- Si(100)-(2×1), with one H on each dimer atom, surface Si atom (bonded to 3 Si, and to O of the adsorbate; level with the adsorbate-free surface's top heavy atom) beside reacted trifluoroacetylacetone (enol) (turned into C5H6F3O2 (with H from the slab, on Si)), coverage 0.85 per nm²: r2SCAN on r2SCAN+rVV10 geometries (remark: other products may be lower) Q_Bader of Si (ground state) 0.73 e, q_Bader(Si) with the core hole (hole charge included) -0.28 e
- monoclinic HfO2, H–N complex (H_i–N_i), charge -1, spin 1/2, about C1 symmetry, nucleus: Hf with 7 O at 2.05 to 2.33 Å and 1 N at 2.28 Å, 2.28 Å from the atom with the most spin: HSE06 hybrid DFT (remark: this charge is never the stable one) ∫(ρ↑ − ρ↓) dV over the atom's Voronoi cell 0.005 electrons, atomic s spin population ρs (PAW sphere) -0.001 electrons, net p-electron spin within the atom's projector augmented-wave sphere 0.001 electrons, d-orbital spin population in the atom's PAW sphere 0.005 electrons
- gaseous La(NiPr2)3: PBE0-D3(BJ) r(La-N) between the central atom and the ligand 2.326 Å, IAO net atomic charge on the central lanthanum atom 1.09 e, QTAIM atomic charge q(La) at the central atom 2.05 e
- the reaction C2H5* → CH3* + CH2* on Mo(110): rev-vdW-DF2 C···C distance in the TS, breaking bond 2.16 Å, abs(ν_imag) at the TS, rigid slab 567 cm⁻¹, net Bader charge of the adsorbate at the transition state -0.78 e, ZPE correction to Ea,fwd -0.14 eV
- alpha-quartz GeO2 in P3_121, substitutional F on the O site: HSE06 hybrid DFT nearest-neighbour distance dNN of F (neighbour: Ge), charge +1 1.87 Å, F off-site displacement, q = +1 0.17 Å, nearest-neighbour distance dNN of F (neighbour: Ge), charge -1 1.87 Å, F off-site displacement, q = -1 1.44 Å
- Sn_6 on clean TiN(100), unreacted adsorbed state: RPBE (remark: the same calculation in r2SCAN+rVV10 missed its lab check; a larger cell may hold a lower, longer shape) energy of the heaped or upright form less the flat-lying form -0.61 eV
- Te1 Zn1 in F-43m, Al_Zn at the (111) intrinsic stacking fault, net charge +1 e: r2SCAN meta-GGA Bader charge of Al at the site nearest the fault plane 2.02 e, dNN(Al), site closest to fault plane 2.647 Å, Bader charge of Al far from the fault 2.02 e, Al nearest-neighbour distance far from the fault plane 2.646 Å
- C6H6* on CO-precovered Rh(111), 7.9 CO nm⁻², 1.01 nm² surface supercell: rev-vdW-DF2 (remark: this method missed its lab check on clean surfaces; an adsorbed state may be short-lived) adsorption energy penalty vs. the clean surface (positive = weaker binding) 0.59 eV
- GeH4 on clean W(110), coverage 0.88 per nm², reacted: split into GeH (on W) and 3 × H (on W), 3 Ge-H bonds opened: r2SCAN+rVV10 (remark: this method missed its lab check) reactive adsorption energy from the gas (negative if exothermic) -4.85 eV
- amorphous phase of In-Ga-Zn-O with 10:1:1 cation stoichiometry, O atom (neighbours In at 2.07 Å (which has 5 O), In at 2.14 Å (6 O), In at 2.15 Å (5 O), In at 2.19 Å (6 O)), no defects, quench #1: LAK ΔSCF on r2SCAN geometries (remark: not checked against measurements; a learned potential made the glass) O 1s core-level binding energy shift relative to the O average in the defect-free film -0.10 eV
- single sulfur atom on the (0001) face of cobalt: transition-state theory on RPBE (remark: the same calculation in r2SCAN+rVV10 missed its lab check on barriers) single-path hopping rate in the most favourable direction at 25 °C 1.5e+09 s⁻¹, single-path hopping rate in the most favourable direction at 100 °C 7.6e+09 s⁻¹, single-path hopping rate in the most favourable direction at 250 °C 4.7e+10 s⁻¹, single-path hopping rate in the most favourable direction at 400 °C 1.3e+11 s⁻¹
- t-ZrO2:Gd (P42/nmc) with 6.25% Gd on the cation sublattice and 1.56% charge-compensating V_O on the O sublattice, fully relaxed, single Zr30Gd2O63 SQS: GGA-PBEsol (remark: not checked against measurements) shortest axis of the pseudocubic unit cell 5.088 Å, pseudocubic lattice parameter bpc, with apc ≤ bpc ≤ cpc 5.098 Å, maximum pseudocubic lattice parameter 5.163 Å